PBEsol+DMFT predicts that a neutral Si interstitial (Si_{i}) in Zr2PdSi2 [P4/mbm, tetragonal] (simulation box of 40 atoms) has a largest lasting moment of a d shell in the paramagnet of 0.019 μB and a largest instantaneous moment of a d shell of 0.800 μB.

r2SCAN predicts that the (110) facet of TaPtAl [F-43m, cubic] (19.1 Å thick film) has a calculated band gap of 0.00 eV.

r2SCAN+SOC gives a neutral Cu interstitial in K2Y4Cu4Se9 [C2/m] (38-atom cell, from the pure elements) (remark: doubtful: it includes the strain energy of another functional's geometry) a defect formation energy of 1.61 eV.

r2SCAN predicts that a neutral Si vacancy in SiGe [P3m1] (36-atom cell, Si-rich) has a defect formation energy of 3.03 eV.

PBEsol gives the (11-20) facet of Ca3La2 [R-3m, rhombohedral] (3.7 Å thick film) a surface energy of 0.74 J/m².

MACE-MPA-0 (machine-learned potential) predicts that a neutral vacancy on the Mo sublattice (VMo) in Ta2Mo2C3 [P-1, triclinic] (28-atom simulation cell, with respect to the elemental phases) has a defect formation energy of 2.75 eV.

HSE06 gives the (11-20) facet of BeHgZn2S4 [R3m, rhombohedral] (5.6 Å thick film) an electron affinity of 3.57 eV.

WC predicts that a neutral Te interstitial (Te_{i}) in Pb8Se3Te5 [P-4m2, tetragonal] (simulation box of 32 atoms) has a calculated widest gap near the Fermi level of 0.345 eV and a calculated gap between filled and empty levels of 0.345 eV.

PBEsol+U predicts that neutral H at an interstitial site (H_{i}) in HgCoC4N4S4 [C2, monoclinic] (simulation box of 28 atoms) has a net spin moment of the cell of 5 μB and a largest spin moment on one atom of 2.670 μB.

r2SCAN predicts that Ge at the As position (GeAs) in InB2P2As [P3m1, trigonal] (1 out of 4) has a density of states within about 0.4 eV of the Fermi level of 0.089 states/eV per atom.

TASK gives Sn2PbGeSeTe3 [Pm] a mean electron mass of 0.15 electron masses.

HSE06 gives a neutral Mg-on-Al antisite in CaMg8Al4 [C2/m] (26-atom cell, from the pure elements) (remark: doubtful: it includes the strain energy of another functional's geometry) a defect formation energy of 0.26 eV.

r2SCAN+D3(BJ) gives lithium hafnium chloride (Li2HfCl6) [R-3, rhombohedral] (remark: doubtful) a mean electron mass of 2.95 electron masses.

r2SCAN gives a neutral Cu interstitial in RuCu3Al6 [P3m1] (40-atom cell) a largest shift of a host atom of 0.363 Å.

optB88-vdW gives Ca2Pt3Cu [R-3m, rhombohedral] a density of states within about 0.4 eV of the Fermi level of 0.509 states/eV per atom.

HSE06 predicts that Mn at the vanadium position (Mn_{V}) in orthorhombic vanadium pentoxide [Pmmn, orthorhombic] (6.25% Mn substitution) (remark: doubtful: it relaxed to a cell whose proportions differ from the given one's by over 8%) has a calculated widest gap near the Fermi level of 2.951 eV, a calculated gap between filled and empty levels of 2.951 eV, a net spin moment of the cell of 2 μB and a largest spin moment on one atom of 2.167 μB. As measured, undoped V2O5 (Pmmn) has a band gap of 2.1 eV.

MACE-MPA-0+D3(BJ) (machine-learned potential) predicts that LiZnCl3 [C2/m] has a volume of 22.7 Å³ per atom.

r2SCAN predicts that the (010) facet of InGaAl2P2Sb2 [Cm, monoclinic] (8.3 Å thick film) has an ionization potential of 4.91 eV.

r2SCAN predicts that neutral H at an interstitial site (H_{i}) in Ca2RhN2 [I4/mmm, tetragonal] (simulation box of 25 atoms) has a density of states within about 0.4 eV of the Fermi level of 0.630 states/eV per atom.

PBEsol gives a neutral In vacancy (site 2 of 2) in RbScIn2Cl6 [R3] (30-atom cell) a net spin moment of the cell of 1 μB and a largest spin moment on one atom of 0.338 μB.

PBEsol predicts that the (100) surface of Ca2Zr3O8 [C2/m] (10.5 Å film) has an electron affinity of 0.79 eV.

HSE06+D3(BJ) predicts that a neutral vacancy on the Ta sublattice (VTa) (site 1 of 2) in Ta2W2S3Se5 [Pm, monoclinic] (24-atom simulation cell, with respect to the elemental phases) (remark: doubtful: it includes the strain energy of another functional's geometry) has a defect formation energy of 4.94 eV.

r2SCAN gives Cs2WOBr2Cl3 [Fmm2] a calculated band gap of 0.00 eV.

PET-MAD-S 1.6 (machine-learned potential) predicts that Ga3Al2N3P2 [R3m, rhombohedral] (remark: without LO-TO splitting) has a top optical phonon of 734 cm⁻¹.